crystal  symmetry  method  formation energy [eV per atom]
cubic FrRbHfF6  F-43m  DFT-r2SCAN  -3.6
hexagonal Y3FeAl3Ge2  P-62m  DFT-r2SCAN  -0.7
orthorhombic ordered CsAuBr0.5Cl2.5  Cmmm  r2SCAN+rVV10  -1.3
rhombohedral Fe2CrVO6  R3  DFT-r2SCAN  -2.1